[SevenNet-0 (machine-learned potential)] Ta3Zn [Pm-3n, cubic]: formation energy = 0.01 eV per atom
[PBEsol] TaNbMn2Fe2 [Pmma], 2 + 2 superlattice: formation energy = -0.23 eV per atom
[vdW-DF] HfZrC2 [P63/mmc, hexagonal] (remark: doubtful: it includes the strain energy of another functional's geometry): formation energy = -0.96 eV per atom
[MACE-MPA-0 (machine-learned potential)] ScCoC2 [Amm2, orthorhombic]: formation energy = -0.38 eV per atom
[PBEsol] ZrNb2N [P4/nmm, tetragonal]: formation energy = -0.92 eV per atom
[HSE06] HfNi2Si2 [I4/mmm, tetragonal] (remark: doubtful: it includes the strain energy of another functional's geometry): formation energy = -0.81 eV per atom
[HSE06] Mn2CoSn [F-43m, cubic] (remark: doubtful: it includes the strain energy of another functional's geometry): formation energy = 0.20 eV per atom
[PET-OMat-S (machine-learned potential)] LaYRh2In4 [C2/m], 2 + 2 superlattice: formation energy = -0.64 eV per atom
[PBEsol] CrFeIr6 [Pmma], 2 + 2 superlattice (remark: not the ground state): formation energy = -0.12 eV per atom
[r2SCAN+D3(BJ)] Ac2H2ClFI2 [R3m, rhombohedral], 2/2 superlattice: formation energy = -2.19 eV per atom
[r2SCAN+rVV10] cubic Laves phase HfCr2: formation energy = 0.08 eV per atom
[r²SCAN] AgAuCu2Co2Sn2 [Pmmm], 2 + 2 superlattice: formation energy = 0.19 eV per atom
[LDA] NaRhSe2 [R-3m, rhombohedral] (remark: doubtful: it includes the strain energy of another functional's geometry): formation energy = -0.68 eV per atom
[LAK] TaSi2 [Pnma, orthorhombic] (remark: doubtful: it includes the strain energy of another functional's geometry): formation energy = -0.28 eV per atom; vs expt.: TaSi2 (P6222): formation enthalpy = -119.2 kJ/mol (298 K)
[PET-OMat-S (machine-learned potential)] Ir3Ge2 [P-3m1, trigonal]: formation energy = -0.14 eV per atom
[r²SCAN] ZrPtCuIn [P42/mmc, tetragonal]: formation energy = -0.61 eV per atom